Computed values

Compound	Space group	System	Theory	Remark	Result
calcium bismuth zirconium oxide CaBi2ZrO6	R3, no. 146	holes	r2SCAN + spin-orbit coupling	The holes are so heavy that they may hop rather than move in bands, which the calculation assumes	maximum PF/τ at 300 K 9.4 ×10¹⁰ W/(m K² s); maximum PF/τ at 600 K 8.3 ×10¹⁰ W/(m K² s); maximum PF/τ at 900 K 8.7 ×10¹⁰ W/(m K² s)
CaMgPSbSr	Cmc21, no. 36	electrons	HSE06 + spin-orbit coupling	-	max. power factor/τ (Seebeck magnitude ≥ 100 μV/K, T = 600 K) 12 ×10¹⁰ W/(m K² s)